Simulation summary

LAK on r2SCAN geometries gives an O atom (bonded to 1 In, 1 Ga and 1 Zn; 3.53 Å from the defect) at interstitial H (charge -1; as H on metal; nearest metals In at 1.9 Å, In at 1.9 Å, Zn at 2.9 Å, Ga at 3.1 Å and Zn at 3.7 Å) in melt-quenched amorphous InGaZnO₄ (quench rate 270 K/ps) (remark: such values missed their lab check; a learned potential made the glass; usually not the lowest form at this charge) a ¹⁷O quadrupolar coupling constant C_Q of 5.01 MHz.